Computed values

HfBi2SrSO5 (space group P1) / BEEF-vdW (remark: doubtful: it includes the strain energy of another functional's geometry) / energy of mixing from SrBi2HfO6 and SrBi2HfS6 in the R3 structure: -10.32 meV/atom
SrBi2HfS4O2 (space group P1) / AM05 (remark: doubtful: it includes the strain energy of another functional's geometry) / energy of mixing from SrBi2HfO6 and SrBi2HfS6 in the R3 structure: -1.452 meV/atom